Calculated properties

Calculations on Va_O× in Bi4MnFe3O12 (space group P1, No. 1) with r²SCAN yield a change in total supercell magnetisation on introducing a vacancy of -2 μ_B.